Computed values

r2SCAN predicts that NbTa₃V₈ (P3m1) has a reflectance (450 nm) of 62 %, a reflectance (550 nm) of 64 %, a reflectance (633 nm) of 62 % and a reflectance (650 nm) of 61 %.
r2SCAN predicts that Nb₂RuV₃ (R-3m) has a reflectance (450 nm) of 59 %, a reflectance (550 nm) of 63 %, a reflectance (633 nm) of 64 % and a reflectance (650 nm) of 63 %.
r2SCAN predicts that AgPt₉Zr₂ (P4/mmm) has a reflectance (450 nm) of 61 %, a reflectance (550 nm) of 64 %, a reflectance (633 nm) of 61 % and a reflectance (650 nm) of 62 %.
r2SCAN gives HfPdRhSc (F-43m) a reflectance (450 nm) of 26 %, a reflectance (550 nm) of 40 %, a reflectance (633 nm) of 56 % and a reflectance (650 nm) of 59 %.
r2SCAN gives Ni₁₂Ti₃Zr (P4/mmm) a reflectance (450 nm) of 67 %, a reflectance (550 nm) of 63 %, a reflectance (633 nm) of 69 % and a reflectance (650 nm) of 69 %.
r2SCAN predicts that CaLaPdZn (Amm2) has a reflectance (450 nm) of 49 %, a reflectance (550 nm) of 56 %, a reflectance (633 nm) of 58 % and a reflectance (650 nm) of 59 %.
r2SCAN predicts that PSe₅Zr₄ (C2/m) has a reflectance (450 nm) of 33 %, a reflectance (550 nm) of 40 %, a reflectance (633 nm) of 48 % and a reflectance (650 nm) of 49 %.
r2SCAN predicts that AgGa3 (Pm-3m) has a reflectance (450 nm) of 86 %, a reflectance (550 nm) of 85 %, a reflectance (633 nm) of 81 % and a reflectance (650 nm) of 82 %.
r2SCAN gives Au₄Ta₃ (I4/mmm) a reflectance (450 nm) of 47 %, a reflectance (550 nm) of 48 %, a reflectance (633 nm) of 51 % and a reflectance (650 nm) of 51 %.
r2SCAN predicts that CuNi₅Pt₂ (I4/mmm) has a reflectance (450 nm) of 64 %, a reflectance (550 nm) of 69 %, a reflectance (633 nm) of 72 % and a reflectance (650 nm) of 73 %.
r2SCAN gives ZrNiAl (Pnma) a reflectance (450 nm) of 46 %, a reflectance (550 nm) of 50 %, a reflectance (633 nm) of 50 % and a reflectance (650 nm) of 52 %.
r2SCAN predicts that Rh2InGa (P4/mmm) has a reflectance (450 nm) of 49 %, a reflectance (550 nm) of 45 %, a reflectance (633 nm) of 48 % and a reflectance (650 nm) of 50 %.
r2SCAN predicts that ScPdIn2 (Cmcm) has a reflectance (450 nm) of 48 %, a reflectance (550 nm) of 51 %, a reflectance (633 nm) of 51 % and a reflectance (650 nm) of 53 %.
r2SCAN gives Ag₆Ga₈Zn (R-3) a reflectance (450 nm) of 76 %, a reflectance (550 nm) of 75 %, a reflectance (633 nm) of 76 % and a reflectance (650 nm) of 76 %.
r2SCAN gives Rh3BSb (P-1) a reflectance (450 nm) of 48 %, a reflectance (550 nm) of 52 %, a reflectance (633 nm) of 55 % and a reflectance (650 nm) of 56 %.
r2SCAN predicts that CoIr₄V₅ (P4/mmm) has a reflectance (450 nm) of 62 %, a reflectance (550 nm) of 59 %, a reflectance (633 nm) of 58 % and a reflectance (650 nm) of 58 %.
r2SCAN predicts that Ca₂Ir₄MgP₃ (P-4m2) has a reflectance (450 nm) of 50 %, a reflectance (550 nm) of 51 %, a reflectance (633 nm) of 52 % and a reflectance (650 nm) of 53 %.
r²SCAN+rVV10 predicts that Au₆BaBi₂ (Immm) has a reflectance (450 nm) of 56 %, a reflectance (550 nm) of 57 %, a reflectance (633 nm) of 58 % and a reflectance (650 nm) of 58 %.
r2SCAN gives alpha-NbPt₃ a reflectance (450 nm) of 59 %, a reflectance (550 nm) of 57 %, a reflectance (633 nm) of 55 % and a reflectance (650 nm) of 55 %.
r²SCAN+rVV10 gives Cl₉Cs₃Pb₂ (P-3m1) a reflectance (450 nm) of 8 %, a reflectance (550 nm) of 9 %, a reflectance (633 nm) of 12 % and a reflectance (650 nm) of 10 %.
r2SCAN gives BaGa₂Zn₃ (C2/m) a reflectance (450 nm) of 67 %, a reflectance (550 nm) of 61 %, a reflectance (633 nm) of 61 % and a reflectance (650 nm) of 61 %.
r2SCAN predicts that Cu₅In₂Ni (P4/mmm) has a reflectance (450 nm) of 55 %, a reflectance (550 nm) of 58 %, a reflectance (633 nm) of 72 % and a reflectance (650 nm) of 73 %.
r2SCAN predicts that Mg₂PtRh₂Sc₅ (P4/mbm) has a reflectance (450 nm) of 48 %, a reflectance (550 nm) of 52 %, a reflectance (633 nm) of 58 % and a reflectance (650 nm) of 59 %.
r2SCAN predicts that ReTi₂Zn (P4/mmm) has a reflectance (450 nm) of 55 %, a reflectance (550 nm) of 48 %, a reflectance (633 nm) of 49 % and a reflectance (650 nm) of 49 %.